Calculated properties

We ran DFT-r2SCAN on NiPd4Pt3 [I4/mmm] and found that its cell volume per atom is 14.7 Å³/atom.
When Zr4Fe7Si [R-3m, No. 166] is calculated with DFT-r2SCAN, the ρ is 7.31 g/cm^3, the formation energy with respect to competing phases is 24 meV/atom, the energy of cohesion is 5.31 eV/atom and the total DOS at the Fermi energy is 0.55 per eV per atom.
When Hf6OsTe2 [P-62m] is calculated with DFT-PBEsol, the incompressibility is 138 GPa.
When RhPdAuIn2 (011) [Amm2, No. 38] is calculated with r2SCAN+rVV10, the surface energy γ is 1.46 J/m^2.
We ran r2SCAN+rVV10 on PbSn3O8 (100) [Cmmm, No. 65] and found that its E_vac − E_VBM (semilocal DFT) is 7.98 eV and its semilocal EA is 7.06 eV.
When SrSnSe2 [P4/nmm, No. 129] is calculated with optB86b-vdW, the magnetization M is 0.00 μB per atom.
We ran DFT-r2SCAN on Zr3Al2N [P4132, No. 213] and found that its ρ is 5.64 g/cm^3, its formation energy with respect to competing phases is 55 meV/atom, its energy of cohesion is 5.81 eV/atom and its total DOS at the Fermi energy is 0.45 per eV per atom.
When TiTaAuN (0001) [P-3m1, No. 164] is calculated with DFT-r2SCAN (remark: on (0001), O next to Au, H to Au and Ti), the r2SCAN dissociative adsorption energy of H2O (adjacent fragments) is 0.91 eV.
When Ba3Si6O12N2 [Cm] is calculated with DFT-HSE06, the calculated band-gap energy is 5.23 eV. As measured, Ba3Si6O12N2 (P-3) has an optical gap of 5.25 eV (powder, Tauc plot with exponent 1/2, diffuse reflectance).
We ran r2SCAN+rVV10 on BaGeP2 (110) [I-42d, No. 122] and found that its surface energy γ is 0.63 J/m^2.
When SrCe2O4 [Pnma] is calculated with DFT-r2SCAN, the cell volume per atom is 16.2 Å³/atom.
When Li2GdScNb20O32 [P1] is calculated with DFT-HSE06, the calculated minimum direct energy gap is 1.15 eV.
We ran DFT-r2SCAN on Ti4AlC3 (0001) [P63/mmc, No. 194] and found that its surface energy γ is 2.13 J/m^2.
We ran r2SCAN+rVV10 on CsLiPt8Cd2In13 [P4/nmm] and found that its incompressibility is 73 GPa.
When Mg2InTaO6 [R3, No. 146] is calculated with DFT-PBEsol, the formation energy from the elements is -2.56 eV/atom.
We ran DFT-r2SCAN on Ba8W3Re2O24 [R-3m, No. 166] and found that its particle elongation (Gibbs–Wulff construction) is 1, its flatness of the Wulff polyhedron is 1.17, its Wulff area ratio A_{hkl}/A_total for the dominant form is 63 %, its mean specific surface energy of the Wulff polyhedron is 0.50 J/m^2, its energy of formation of a 5 nm nanocrystal is -2.628 eV/atom and its sphericity of the Wulff shape is 0.84.